Computed values

aqueous reaction H3PO4 + Y(OH)2(OY(OH)2(H2O))(H2O) → Y(OH)2(OP(O)(OH)2)(H2O) + Y(OH)3(H2O), undissociated molecules at 1 mol/L in pure water, no explicit solvent by r²SCAN-D4/SMD//B3LYP-D4 (remark: checked against only a few measurements) -> Gibbs free energy of reaction at 25 °C -31.8 kJ mol⁻¹